crystal, space group, case, functional, remark, result, experimental value
Cu2HgGeSeS3, Cm, -, DFT (r2SCAN), -, mass per unit volume 5.78 g/cm³; formation energy with respect to competing phases 25 meV atom⁻¹; cohesion energy 3.29 eV/atom, -
Ti16NbRu15, "Fm-3m, cubic", niobium dissolved at low concentration, DFT (r2SCAN), with the Nb on Ti, dopant heat of solution ΔH_sol -0.67 eV; dopant solution energy at the solubility limit -0.05 eV; solute misfit volume ΔV 2.9 Å³; binding energy E_bind between a dopant atom and a vacancy 0.27 eV, -
Ba2(BO3)I, "P-3m1, trigonal", -, r²SCAN+rVV10, -, mass per unit volume 4.91 g/cm³; formation energy with respect to competing phases -12 meV atom⁻¹; cohesion energy 5.86 eV/atom, -
K2MgB4N4H20, "I4_1/a, tetragonal", -, DFT (r2SCAN), -, net magnetic moment μ 0.00 μB/atom, -
Pt6CuGe, Fm-3m, (110) surface, DFT (r2SCAN), -, γ_surf 1.68 J m-2, -
NiAl3Si2O10, "Pca2_1, orthorhombic", -, DFT (r2SCAN), -, enthalpy of formation -2.82 eV/atom, -
MgBeS2, "Pna2_1, orthorhombic", P_S defect, "r²SCAN, against HSE06's band edges", -, donor energy level below the bottom of the conduction band 3.85 eV; acceptor level above the VBM 1.75 eV; distance of the deepest charge transition level from the closer band edge 1.75 eV; acceptor-related emission peak energy 2.81 eV; classical capture barrier height in the configuration coordinate diagram 3.40 eV, -
Gd2MgB4O10, "P2_1/c, monoclinic", -, hybrid DFT (HSE06), -, theoretical band-gap energy 6.77 eV, -
hexagonal epsilon-NbN, -, (10-12)-oriented surface, DFT (r2SCAN), -, WF 3.73 eV, NbN (phase not stated): work function 3.92 eV
TiSnO3, R3m, -, DFT (r2SCAN), -, enthalpy of formation -2.44 eV/atom, -
SiO(SO4), "C2/c, monoclinic", -, DFT (r2SCAN), -, V/N 10.1 Å^3/atom, -
Ba2PdH4, "P1, triclinic", (012)-oriented surface, r²SCAN+rVV10, -, γ_surf 0.65 J m-2, -
Ta3V14S32, "P-3m1, trigonal", -, "r²SCAN, with faces that a learned potential relaxed and DFT didn't", -, formation energy of a 5 nm nanoparticle from MLIP-relaxed slabs (no DFT relaxation) -1.020 eV/atom, -
RbSc2Hf4TiN8, R-3m, -, DFT (r2SCAN), -, mass per unit volume 8.87 g/cm³; formation energy with respect to competing phases 43 meV atom⁻¹; cohesion energy 6.67 eV/atom; density of states at the Fermi level 0.22 per eV per atom, -
Zr4Mn3Fe2Ni2Ru, Amm2, -, DFT (r2SCAN), -, shear modulus μ 71 GPa; tensile modulus 181 GPa, -
LiMg2ZnInO5, "P1, triclinic", -, hybrid DFT (HSE06), -, theoretical Eg (direct) 3.56 eV, -
TiIBr, "R3m, rhombohedral", -, HSE06+D3, the magnetic order is undecided, net magnetic moment μ 0.00 μB/atom, -
Pr2Br5, P21/m, -, r²SCAN+rVV10, -, enthalpy of formation -2.11 eV/atom, -
Pb8Cr7SiO32, P1, -, DFT (r2SCAN), -, mass per unit volume 6.03 g/cm³; formation energy with respect to competing phases 44 meV atom⁻¹; cohesion energy 4.72 eV/atom, -
LaLu2O3N, "Pnma, orthorhombic", -, hybrid DFT (HSE06), -, theoretical band-gap energy 2.61 eV, -
Mg4Co2TiO8, "I4/mmm, tetragonal", (114)-oriented surface, DFT (r2SCAN), -, γ_surf 1.54 J m-2, -
Ca10(O2)(PO4)6, P-3, (0001) surface, DFT (r2SCAN), -, γ_surf 0.79 J m-2, -
LiSr2IrO6, I4/m, -, DFT (r2SCAN), -, bulk modulus 99 GPa, -
CdGeAs2N4, P21, -, hybrid DFT (HSE06), -, theoretical Eg (direct) 2.98 eV; theoretical SOC-corrected band gap 2.98 eV, -
CuZn2NiS4, I-42m, -, DFT (r2SCAN), -, net magnetic moment μ 0.00 μB/atom, -
CsAlAs2Se5, "P1, triclinic", Ge_As defect, "derived from HSE06, and from the study of a defect (r²SCAN, against HSE06's band edges, with one trapped carrier's self-interaction removed)", -, "energy distance of the dopant acceptor level from the valence or conduction band edge, whichever is closer 1.23 eV", -
LaCuOTe, "P4/nmm, tetragonal", -, hybrid DFT (HSE06), -, theoretical band-gap energy 2.21 eV, "band gap 2.31 eV (298 K, bulk sample)"
In5Ge4Se14, C2/m, -, r²SCAN+rVV10, -, V/N 25.6 Å^3/atom, -
K2Dy4Cu4S9, C2/m, -, DD-RSH-CAM, 4f levels left out, theoretical DD-RSH-CAM minimum direct gap minus fundamental gap 0.26 eV, -
ordered Ga1.5Al0.5O3, "P2_1/m, monoclinic", carriers: electrons, "HSE06 with spin-orbit coupling where it matters, at 300 K", -, n-type DOS effective mass md* at the HSE06 level 0.32 m₀, -
AcGaO3, "R-3c, rhombohedral", -, hybrid DFT (HSE06), -, net magnetic moment μ 0.00 μB/atom, -
CaTbFe2Si4, Pm, "(010) surface, no spin", DFT-PBEsol, -, γ_surf 1.70 J m-2, -